Simulation summary

With DD-RSH-CAM, we obtain for a rhenium-on-indium substitution (Re(In)) in ordered In₀.₅Al₀.₅P (#115) a dNN(Re–P) at q = +2 of 2.31 Å, a Re off-site displacement, q = +2 of 0.02 Å, a dNN(Re–P) at q = +1 of 2.31 Å, a Re off-site displacement, q = +1 of 0.02 Å, a dNN(Re–P) at q = 0 of 2.31 Å and a Re off-site displacement, q = 0 of 0.02 Å.